Crystal	Case	Method	Remark	Result
vacuum-separated Hf0.5Zr0.5O2 (111) slab containing 5 cation layers and constructed from the monoclinic structure (space group P21/c)	4 HF adsorbed on each side of the slab per 49 Å² cell, alternating Hf and Zr cation planes	r²SCAN+rVV10	not checked against measurements; sensitive to the arrangement of H; the k-mesh can miss a band edge	ionisation energy on the higher-vacuum-level side 7.57 eV; surface ionization potential on the side where the vacuum level lies lower 7.52 eV; electron affinity of the surface with the higher vacuum level 3.16 eV; depth of the conduction band minimum below the lower of the two surface vacuum levels 3.10 eV; calculated electronic band gap (counting any surface states) 4.41 eV
product complex of the gas-phase silylation Rh(acac)3 + SiH4 → Rh(SiH3)(acac)2 + Hacac	singlet; Hacac: acetylacetone (enol), acac: acetylacetonate	ωB97X-D3(BJ)	-	hydrogen–oxygen distance for the bond that the reaction forms 1.01 Å; Mayer bond index of the H-O bond that the reaction creates 0.86